Calculated properties

MoPt7S8Sn8 (#1) was studied in r2SCAN meta-GGA, where its bulk elastic modulus equals 117 GPa.
Within r2SCAN meta-GGA, BiGd3Mo6O24 (#1) (remark: the magnetic order is undecided) is found to have a magnetic moment of 0.62 μB/atom.
Within a fit to the RPA's screening (on r2SCAN's bands), GaO6Sc3 (#148) is found to have a range-separation parameter μ of 1.45 Å⁻¹.
Within HSEsol, CaIn2O4 (#227) is found to have a computed band gap of 3.60 eV. Experiment gives CaIn2O4 (Pnma) a band gap of 3.2 eV (powder, approximate, RuO2-loaded photocatalyst).
Within HSE06 with spin-orbit coupling, Ge3SnTe4 (#160) is found to have a computed band gap of 0.18 eV.
The (100) surface of TlAgV2O6 (C2/c) (against: SiC) was studied in band alignment (HSE06, as a correction to r2SCAN) (remark: about 2.0 eV less on a face of like energy), where its HSE06 electron injection barrier from cubic SiC equals 1.70 eV.
Within HSE06 hybrid DFT, Nd6O12Os (#148) (remark: 4f levels left out) is found to have a computed smallest valence-to-conduction band separation at the same k-point of 1.44 eV.
Cu2HfSn (#194) was studied in r2SCAN meta-GGA, where its cell volume per atom equals 16.6 Å^3/atom.
In7Se16Te4Tl (#82) was studied in r2SCAN+rVV10, where its cell volume per atom equals 28.6 Å^3/atom.
The (102) surface of LaCu2Sn2 (P4/nmm) was studied in r2SCAN meta-GGA, where its vacuum work function equals 3.88 eV.
Within r2SCAN meta-GGA, the (11-21) face of FeGeHf (#189) is found to have an Ead of F using r²SCAN of -2.332 eV.
Cu2Te4Tl2Zr (#12) was studied in HSE06 hybrid DFT, where its computed band gap equals 0.18 eV.
Ca2O4V (#55) was studied in r2SCAN+U, where its mass density equals 3.89 g/cc and its decomposition energy ΔEd (compound minus competing phases) equals 24 meV/atom.
Ag2HgGeTeSe3 (Cm) was studied in r2SCAN+rVV10 (remark: with most of the surface rearranged), where its degree of elongation of the equilibrium particle shape equals 1.01, its flatness of the Wulff polyhedron equals 1.097, its Wulff area fraction of the main facet family equals 30 %, its weighted surface energy γ̄ (Wulff shape) equals 0.38 J/m², its E_f of a 5 nm nanoparticle equals -0.099 eV/atom and its sphericity of the equilibrium crystal shape equals 0.93.
Sb5Si3Zr4 (#111) was studied in r2SCAN meta-GGA, where its cell volume per atom equals 21.3 Å^3/atom.
LaNi2P2 (#139) was studied in r2SCAN meta-GGA, where its mass density equals 6.84 g/cc, its decomposition energy ΔEd (compound minus competing phases) equals 21 meV/atom, its cohesive energy of the solid equals 5.05 eV/atom and its density of states at the Fermi level equals 0.39 per eV per atom.